Crystal	Symmetry	System	Method	Remark	Result	lab value
YSb3Te7Se2	#20	-	r2SCAN meta-GGA	-	density ρ 5.55 g cm⁻³; energy above the convex hull of competing phases 92 meV per atom; cohesive energy 2.93 eV per atom	-
Hf3S	#63	-	r2SCAN meta-GGA	-	mean atomic volume 18.7 Å3/atom	-
CdZnAs4	#9	(0 2 1) slab	r2SCAN meta-GGA	-	γ_surf 0.50 J m⁻²	-
GeSb2PTeI3	#160	-	HSE06 hybrid DFT	-	computed min. direct gap 0.63 eV	-
Gd8Sc8W7TeO48	P1	-	Meep, on r2SCAN with the gap of HSE06	-	polarization extinction ratio (PER) of the wire grid at 193 nm 44.9 dB; optical transmission through the wire-grid polarizer (WGP) at 193 nm 28 %	-
CdZnTe2	#122	-	HSE06+D3	-	electronic contribution to the dielectric constant 7.19; lowest zone-centre optical mode frequency 40 cm^-1; top of the phonon spectrum at Γ with the LO–TO correction applied 208 cm^-1	-
NaAlTe3	#62	temperature: 300	derived from AMSET without the carriers' screening of phonons (r2SCAN's bands fitted to HSE06's, with spin-orbit coupling), and from the phonons' Boltzmann equation (r2SCAN+rVV10)	-	figure of merit zT at 600 K and optimal electron doping, with κl scaled from its 300 K value 0.73	-
Hg2CdZnS4	#82	-	r2SCAN+rVV10	-	mean atomic volume 23.7 Å3/atom	-
Bi4Sc2In6Ga4O21	#8	-	r2SCAN meta-GGA	-	bulk modulus K 127 GPa	-
In3AsSe6	P-1	-	AMSET without the carriers' screening of phonons (r2SCAN's bands fitted to HSE06's, with spin-orbit coupling)	-	n-type carrier mobility at 600 K computed with AMSET 34 cm²/Vs; peak n-type thermoelectric power factor S²σ at 600 K from AMSET 7.1 μW/(cm K²); AMSET thermopower at n = 10¹⁹ cm⁻³ and T = 600 K -293 μV K⁻¹; ZT at optimal n-type doping (T = 600 K, assumed κL) 0.32; AMSET electron mobility along the second-best axis at 600 K 34 cm²/Vs; intrinsic electron–polar-phonon scattering rate at 600 K 145.5 per ps	-
KMnHTe	Cmcm	-	r2SCAN+rVV10	-	lowest q = 0 optical vibrational frequency among the two magnetically ordered states -52 cm^-1	-
Li2NbMoO6	#146	-	r2SCAN meta-GGA	-	density ρ 4.78 g cm⁻³; energy above the convex hull of competing phases 66 meV per atom; cohesive energy 5.69 eV per atom; N(EF) 0.23 per eV per atom	-
MgPd3B	#62	-	r2SCAN meta-GGA	-	magnetic moment 0.00 μ_B/atom	-
Sr2NiO4	#227	-	r2SCAN meta-GGA	-	density ρ 4.64 g cm⁻³; energy above the convex hull of competing phases 452 meV per atom; cohesive energy 4.59 eV per atom; N(EF) 0.46 per eV per atom	-
La8As2O8Se	#12	-	r2SCAN+rVV10	-	computed VBM–CBM gap 0.25 eV	-
RbLi2ErCl6	#149	-	r2SCAN+rVV10	-	bulk modulus K 18 GPa	-
HgGa2Ge2Si4Se2	#164	-	r2SCAN+rVV10	-	mean atomic volume 23.5 Å3/atom	-
Zr2NbBeB5	#38	-	r2SCAN meta-GGA	-	density ρ 6.09 g cm⁻³; energy above the convex hull of competing phases 33 meV per atom; cohesive energy 6.75 eV per atom; N(EF) 0.09 per eV per atom	-
SrYAlTiO6	#146	-	r2SCAN meta-GGA	-	magnetic moment 0.00 μ_B/atom	-
wurtzite BeSe	P63mc	-	r2SCAN meta-GGA	-	E_form -0.93 eV per atom	-
Cs4Te2Se3S	#6	-	a fit to the RPA's screening (on r2SCAN's bands)	-	range-separation parameter of the model dielectric function 1.15 Å⁻¹	-
Ti6CN5	#12	(1 3 1) slab	r2SCAN meta-GGA	-	γ_surf 1.57 J m⁻²	-
YAlO3	#185	-	r2SCAN meta-GGA	-	magnetic moment 0.00 μ_B/atom	-
Ruddlesden–Popper Sr3Ti2O7	-	-	HSE06 hybrid DFT	-	computed min. direct gap 3.73 eV; computed band gap with SOC 3.44 eV	band gap 3.2 eV (layered perovskite)
Al6TeO12	#2	-	HSE06 hybrid DFT	-	computed min. direct gap 4.40 eV; computed band gap with SOC 4.40 eV; density ρ 4.57 g cm⁻³; energy above the convex hull of competing phases 67 meV per atom	-
BeI2	#43	temperature: 300	HSE06 hybrid DFT	-	κL along c at 300 K (HSE06, phonon BTE) 0.29 W/mK	-
BeAl4B7	#187	spin-orbit: if heavy	isotropic Eliashberg theory in r2SCAN	-	Tc (iso. Eliashberg, r2SCAN, incl. any SOC correction) 0.4 K	-
SnTe	#62	temperature: 300	Boltzmann equation in r2SCAN+rVV10	-	direction-averaged lattice contribution to the thermal conductivity at 300 K from Boltzmann transport theory at the r2SCAN level 1.38 W/mK; 300 K lattice thermal conductivity (LTC) in the lowest-κ direction from r2SCAN Boltzmann transport calculations 0.68 W/mK; mean relative phonon linewidth at 300 K (BTE, r2SCAN) 1.90 %; ratio of coherence conductivity κc to total lattice thermal conductivity κL at 300 K (BTE with the r2SCAN functional) 4.00 %	SnTe (Fm-3m): thermal conductivity 9.1 W/(m K) (300 K)
RbPrZnS3	Cmcm	(010) surface	r2SCAN+rVV10	4f levels left out	IP 3.80 eV	-
SrCdO2	#62	-	HSE06 hybrid DFT	-	computed min. direct gap 2.10 eV	-
Rb2ZnSiTe4	#121	(2 0 1) slab	r2SCAN meta-GGA	-	γ_surf 0.26 J m⁻²	-
LiRu7N2	#160	-	r2SCAN meta-GGA	-	E_form -0.08 eV per atom	-